DFT results

r²SCAN predicts that orthorhombic Cu-Ag-Au compound Cu3AgAu4 (Pmma, orthorhombic) has a N(EF) with SOC of 0.26 per eV per atom.
r²SCAN predicts that NbVSi4 (P2) has a C11 of 382 GPa, a C12 of 72.7 GPa, a C13 of 70.1 GPa, a C22 of 462 GPa, a C23 of 87.4 GPa and a C33 of 358 GPa.